Q: What does r²SCAN+rVV10 give for atomic Br adsorbed on bare CoSi2(111), ending in a Si-Co-Si trilayer (coverage 0.91 per nm²)?
A: The slab deformation energy is 0.17 eV, the adsorbate-surface interaction energy E_int at the adsorbed geometry is -3.23 eV, the non-local dispersion part of the adsorption energy is -0.19 eV, the zero-point energy change upon adsorption (ΔZPE) is 0.02 eV and the harmonic wavenumber of the highest-frequency adsorbate mode is 124 cm⁻¹.

Q: What does HSE06 on r²SCAN+rVV10 geometries give for lutetium-doped zinc blende AlN, 25 at.% on the cation sublattice (fully relaxed, single Al₃₆Lu₁₂N₄₈ SQS) (remark: this method missed its lab check)?
A: The computed bandgap energy (counting any defect levels) is 4.1 eV.

Q: What does PBE0-D3(BJ)//ωB97X-D3(BJ) give for the gas-phase ion-pair formation e⁻ + Zr(iPr)Cl3 → Zr(iPr)Cl2⁺ + Cl⁻ + e⁻ (remark: not checked against measurements)?
A: The thermochemical threshold at 0 K is 8.00 eV.

Task: estimate the ωB97M-V/SMD//B3LYP-D4 result for the aqueous reaction SiF₃-NHSiH₃ + H₂PO₄⁻ (Si–N scission, SiN_x cluster model) (3 additional explicit water molecules, 1 M etchant, associative mechanism) (remark: this method missed its lab check).
Answer: relative Gibbs energy of intermediate 3 (adduct, 25 °C, separated reactants = 0) -48.8 kJ mol⁻¹, free energy of the Si–N bond-breaking transition state TS4 relative to the isolated reactants at 25 °C -14.0 kJ mol⁻¹ and product-complex free energy at 25 °C, referenced to the free reactants -51.4 kJ mol⁻¹

Task: estimate the PBEsol on HSE06 geometries result for the Ga_{N} defect in gallium nitride (charge -1, spin 1/2, about Cs symmetry, nucleus: Ga with 4 Ga at 2.20 to 2.26 Å, part of the defect and with the most spin) (remark: the isotropic part lacks core polarization).
Answer: ⁶⁹Ga isotropic hyperfine coupling -10.8 MHz and axial hyperfine coupling constant b of ⁶⁹Ga (with A∥ = a + 2b) 127 MHz

Task: estimate the r2SCAN result for the Pd_{Si} defect in zinc blende Ge₀.₅Si₀.₅ (F4̄3m) (ordered approximant, zero net defect charge) (remark: rough, as its electronic state depends on the k-points; rough, as an atom is too loosely held to be harmonic).
Answer: smallest eigenvalue of the on-site force-constant matrix of Pd 8.5 eV/Å², middle eigenvalue of the on-site force-constant matrix of Pd 9.2 eV/Å² and on-site IFC of Pd (stiffest axis) 14.4 eV/Å²

Q: What does r2SCAN give for V_{O}-Hᵢ in baddeleyite (zirconia) (ground-state configuration in each charge state) (remark: not checked against measurements)?
A: The charge-state -1 relaxation volume, Fermi level pinned to the valence band edge is 2.4 Å³, the relaxation volume (charge state -1, electron reservoir at the CBM) is 2.2 Å³, the change in formation energy per unit tensile biaxial strain in the (001) plane for charge state -1 with the Fermi level at the valence band maximum is -67 meV/% and the dE_f/dε (uniaxial stress ∥ [100], tensile ε > 0, q = -1, EF = E_VBM) is -81 meV/%.

Task: estimate the ωB97X-D3(BJ) result for gaseous AlBr3(NCMe)⁺ (doublet, cation of: (acetonitrile)tribromoaluminium).
Answer: energy of zero-point vibrations 1.396 eV